When orthorhombic HgO is calculated with r2SCAN+rVV10 (remark: doubtful: it includes the strain energy of another functional's geometry), the ΔE (vs. P3221 phase) is -2.58 meV/atom.